First-principles data

Al9NiRu2Ti4 (P4mm, #99)
functional: PET-OMat-S (machine-learned potential)
heat of formation: -0.43 eV per atom

AlIn5P3Sb3 (P3m1, #156)
functional: r2SCAN
heat of formation: -0.26 eV per atom